Calculated properties

wurtzite aluminum nitride, hydrogen–zinc complex (H_i–Zn_Al), charge +1, spin 1/2, about Cs symmetry, nucleus: Al with 4 N at 1.86 to 1.94 Å, 1.94 Å from the atom with the most spin | r2SCAN on HSE06 geometries | aluminum-27 nuclear quadrupole coupling eQV_zz/h 6.93 MHz | spin density integrated over the atom's Voronoi cell 0.000 electrons
θ-Al2O3 (space group C2/m), Mg on Al's site next to interstitial H, charge +1, spin 1/2, on the Al site with 6 O at a mean 1.93 Å, about C1 symmetry, nucleus: Al with 6 O at 1.87 to 1.98 Å, 1.98 Å from the atom with the most spin | HSE06 (remark: HSE06, which gave the structure, may spread the hole too far) | aluminum-27 nuclear quadrupole coupling eQV_zz/h 5.10 MHz | asymmetry parameter η 0.18 | spin density integrated over the atom's Voronoi cell -0.007 electrons | N_s↑ − N_s↓ in the atom's PAW sphere -0.002 electrons | site-projected net spin of p character (PAW sphere) -0.003 electrons | d contribution to the site's PAW-sphere spin magnetisation -0.002 electrons